compound & space group & functional & calculated band gap by G0W0 [eV] \\
\hline
ZrY$_{2}$O$_{5}$ & #62 & G0W0@r2SCAN & 5.21 \\